First-principles data

compound  symmetry  case  method  remark  result
MgCu4Sn  F-43m, cubic  Pb_Sn, 1 out of 4  r2SCAN+rVV10  -  density of states within about 0.4 eV of the Fermi energy 0.193 states/eV per atom
CdZn5Se4TeS  P3, trigonal  -  DFT (PBEsol)  -  longitudinal acoustic velocity (polycrystalline average) 4.220 km/s; transverse acoustic velocity vT in polycrystalline form 2.175 km/s; Debye characteristic temperature from elastic data 252.9 K
In3Al5PAs7  Pm  neutral In vacancy (site 2 of 3), 32-atom cell  DD-r2SCANH  -  calculated largest energy gap near the Fermi level 1.243 eV; calculated energy of the lowest unoccupied state relative to the highest occupied state 0.000 eV
NbVO4  Pmc2_1, orthorhombic  -  LDA+U  -  largest on-site spin moment 1.851 μ_B
MgZnSi2O6(001)  C2/c, monoclinic  7.4 Å thin film  HSE06 hybrid DFT  -  calculated E_gap 4.26 eV
La2AlSi  Amm2  (010) surface, 11.2 Å film  DFT-LDA  doubtful: it includes the strain energy of another functional's geometry  E_surf 1.23 J/m^2
pyrochlore In2Si2O7  -  Re_In, 1 out of 8  DFT (PBEsol)  doubtful  total spin moment per cell 0.111 μ_B; largest on-site spin moment 0.066 μ_B
Y2RhPd  P4/mmm, tetragonal  Pt_Pd, 1 out of 8  MACE-MPA-0 (machine-learned potential)  -  substitution energy E_sub -0.67 eV
Zr4CSb2As  -  (11-20) surface slab, ≈7 Å thick, Sb → Sn substitution at the outermost Sb sites  HSE03  -  work function 3.83 eV
Ti2Si(100)  I4/mcm, tetragonal  9.1 Å thin film  HSE12s  -  calculated E_gap 0.00 eV
CsMg4As3  P4/mmm  -  HSE06 hybrid DFT  -  unit-cell parameter a 4.470 angstrom; c-axis length 10.85 angstrom; mass per unit volume 3.485 g/cc; mean nearest-neighbour distance 2.801 angstrom; average distance between Cs and its 20 nearest neighbours 4.225 angstrom
BaMgO2(010)  Pnma, orthorhombic  8.7 Å thin film  WC  -  electron affinity (EA) 0.80 eV
Mn2Zn5  C2/c  (001) surface, 10.2 Å film  HISS  not the ground state; doubtful: it includes the strain energy of another functional's geometry  E_surf 1.20 J/m^2
Pb2TeO5  P-1, triclinic  Te_Pb⁰ (site 2 of 2), simulation box of 32 atoms  M06-SX  -  calculated largest energy gap near the Fermi level 3.303 eV; calculated energy of the lowest unoccupied state relative to the highest occupied state 3.303 eV
WNi2  Immm, orthorhombic  V_W⁰, simulation box of 27 atoms  DFT (PBEsol)  -  density of states within about 0.4 eV of the Fermi energy 0.703 states/eV per atom
Ba3PtAs4  C2/m  Co substituting for Pt, 1 in 5  r2SCAN+rVV10  doubtful: the moment doesn't fit the electron count, so bands are partly filled on this k-mesh  total spin moment per cell 2.667 μ_B; largest on-site spin moment 1.774 μ_B